Computed values

MACE-MPA-0 (machine-learned potential) run on Mn5C3 (I4/mcm, no. 140) (remark: doubtful: it relaxed to a cell whose proportions differ from the given one's by over 8%) finished: second-order elastic constant C44 = 114.9 GPa, ν_H = 0.357, polycrystalline P-wave velocity = 7.226 km/s, speed of sound (shear waves, polycrystal) = 3.404 km/s, θ_D from the mean sound velocity = 570.6 K
MACE-MPA-0 (machine-learned potential) run on Ti3Re8Al (P3m1) finished: second-order elastic constant C44 = 59.27 GPa, ν_H = 0.369, polycrystalline P-wave velocity = 5.251 km/s, speed of sound (shear waves, polycrystal) = 2.392 km/s, θ_D from the mean sound velocity = 316.5 K
DFT-PBEsol run on ordered GeS0.5Se0.5 (P4/mmm, no. 123) finished: second-order elastic constant C44 = 32.08 GPa, ν_H = 0.209, polycrystalline P-wave velocity = 5.111 km/s, speed of sound (shear waves, polycrystal) = 3.099 km/s, θ_D from the mean sound velocity = 374.1 K
PET-OMat-S (machine-learned potential) run on In3Ag2Co2Sb3 (P3m1, no. 156) finished: second-order elastic constant C44 = 28.58 GPa, ν_H = 0.342, polycrystalline P-wave velocity = 3.480 km/s, speed of sound (shear waves, polycrystal) = 1.707 km/s, θ_D from the mean sound velocity = 203.7 K
DFT-r2SCAN run on La2PAs (P4/mmm) finished: second-order elastic constant C44 = 35.15 GPa, ν_H = 0.240, polycrystalline P-wave velocity = 4.926 km/s, speed of sound (shear waves, polycrystal) = 2.881 km/s, θ_D from the mean sound velocity = 310.1 K
PET-OMat-S (machine-learned potential) run on Ti2Al3Ru3 (R-3m, no. 166) finished: second-order elastic constant C44 = 58.02 GPa, ν_H = 0.303, polycrystalline P-wave velocity = 6.053 km/s, speed of sound (shear waves, polycrystal) = 3.216 km/s, θ_D from the mean sound velocity = 434.6 K
DFT-HSE06 run on TaNi7 (P-6m2, no. 187) (remark: doubtful: a missing or small moment may come from starting with too little spin, or none) finished: second-order elastic constant C44 = 66.11 GPa
PET-OMat-S (machine-learned potential) run on FeRh2In (P4/mmm, no. 123) finished: second-order elastic constant C44 = 87.90 GPa, ν_H = 0.344
DFT-PBEsol run on B2 RhGa finished: second-order elastic constant C44 = 77.12 GPa, ν_H = 0.366, polycrystalline P-wave velocity = 5.281 km/s, speed of sound (shear waves, polycrystal) = 2.429 km/s, θ_D from the mean sound velocity = 341.7 K
MEAM (force field) run on Mn3FeCo4 (P4/mmm) finished: second-order elastic constant C44 = 104.5 GPa, ν_H = 0.395, polycrystalline P-wave velocity = 5.385 km/s, speed of sound (shear waves, polycrystal) = 2.241 km/s, θ_D from the mean sound velocity = 335.0 K
SevenNet-l3i5 (machine-learned potential) run on Y4CGe2 (I4/mmm, no. 139) finished: second-order elastic constant C44 = 23.61 GPa, ν_H = 0.281, polycrystalline P-wave velocity = 4.886 km/s, speed of sound (shear waves, polycrystal) = 2.695 km/s, θ_D from the mean sound velocity = 310.1 K
DFT-r2SCAN run on LiVRuSi (F-43m, no. 216) finished: second-order elastic constant C44 = 139.1 GPa, ν_H = 0.276, polycrystalline P-wave velocity = 7.193 km/s, speed of sound (shear waves, polycrystal) = 3.998 km/s, θ_D from the mean sound velocity = 572.0 K
SevenNet-0 (machine-learned potential) run on Sc2Ti3N4 (P-3m1, no. 164) finished: second-order elastic constant C44 = 71.91 GPa, ν_H = 0.263, polycrystalline P-wave velocity = 7.444 km/s, speed of sound (shear waves, polycrystal) = 4.222 km/s, θ_D from the mean sound velocity = 620.7 K
DFT-r2SCAN run on ordered Cd0.25Hg0.75S (R3m, no. 160) finished: second-order elastic constant C44 = 13.09 GPa, ν_H = 0.382, polycrystalline P-wave velocity = 3.439 km/s, speed of sound (shear waves, polycrystal) = 1.503 km/s, θ_D from the mean sound velocity = 170.5 K
PET-OMAD-S (machine-learned potential) run on La6ZrNbBi10 (P-31m, no. 162) finished: second-order elastic constant C44 = 22.44 GPa, ν_H = 0.315, polycrystalline P-wave velocity = 2.942 km/s, speed of sound (shear waves, polycrystal) = 1.530 km/s, θ_D from the mean sound velocity = 165.6 K
SevenNet-0 (machine-learned potential) run on Hf5C4N (R-3m, no. 166) finished: second-order elastic constant C44 = 156.8 GPa, ν_H = 0.268, polycrystalline P-wave velocity = 5.847 km/s, speed of sound (shear waves, polycrystal) = 3.289 km/s, θ_D from the mean sound velocity = 470.9 K